Computed values

With r2SCAN-D4//ωB97X-D3(BJ), we obtain for gaseous CBr2I (name: dibromoiodomethyl radical) an adiabatic ionization energy of 7.65 eV.

With ωB97M-V//ωB97X-D3(BJ), we obtain for gaseous C7H6F2N (SMILES Nc1ccc([C](F)F)cc1) (remark: not checked against measurements) an adiabatic ionization energy of 5.94 eV.

Calculations on gaseous Al(NMe2) (name: (dimethylamido)aluminium) with CCSD(T)//ωB97X-D3(BJ) (remark: not checked against measurements) yield an adiabatic ionization energy of 7.91 eV.

Calculations on gaseous GeH2(NHtBu) (name: (tert-butylamido)dihydridogermanium) with ωB97M-V//ωB97X-D3(BJ) (remark: not checked against measurements) yield an adiabatic ionization energy of 6.37 eV.

With ωB97M-V//ωB97X-D3(BJ), we obtain for gaseous IrCl(PF3) (name: chloro(trifluorophosphine)iridium) (remark: not checked against measurements) an adiabatic ionization energy of 8.84 eV, a vertical electron affinity of 3.04 eV, an adiabatic electron affinity of 3.33 eV and an anion vertical detachment energy of 3.61 eV.

Calculations on gaseous NbCl4(NHMe) (name: tetrachloro(methylamido)niobium) with r2SCAN-D4//ωB97X-D3(BJ) (remark: not checked against measurements; the ion is at best metastable) yield an adiabatic ionization energy of 8.57 eV.

With ωB97M-V//ωB97X-D3(BJ), we obtain for gaseous SnCl2(StBu) (name: (tert-butanethiolato)dichlorotin) (remark: not checked against measurements) an adiabatic ionization energy of 7.57 eV.

Calculations on gaseous Al(iPr)Cl (name: chloro(isopropyl)aluminium) with CCSD(T)//ωB97X-D3(BJ) yield an adiabatic ionization energy of 6.78 eV.

Calculations on gaseous Ni(acac)2 (name: bis(acetylacetonato)nickel) with ωB97M-V//ωB97X-D3(BJ) (remark: not checked against measurements; a ground state's spin is unsure; spin-contaminated) yield an adiabatic ionization energy of 7.85 eV.

With B2GP-PLYP-D3(BJ)//ωB97X-D3(BJ), we obtain for gaseous B(NH2)3 (name: triaminoborane) (remark: not checked against measurements) an adiabatic ionization energy of 8.95 eV.

With ωB97M-V//ωB97X-D3(BJ), we obtain for gaseous BCl(dmae) (name: chloro(2-dimethylaminoethoxo)boron) (remark: not checked against measurements) an adiabatic ionization energy of 4.16 eV.

With ωB97M-V//ωB97X-D3(BJ), we obtain for gaseous B(iPr)Cl (name: chloro(isopropyl)boron) (remark: not checked against measurements) an adiabatic ionization energy of 6.34 eV.